WC run on CaSnO₃ (space group Imma, no. 74) finished: computed smallest valence-to-conduction band gap at the same k-point = 2.491 eV
PBEsol+SOC run on ordered Si₀.₅Ge₀.₅ (space group Pmma, no. 51) finished: computed E_g = 0.23 eV [expt.: Si0.5Ge0.5 (alloy, amorphous): optical gap 1.43 eV (film, hydrogenated a-Si,Ge:H, about 50 at.% Ge, magnetron sputtered, Tauc plot)]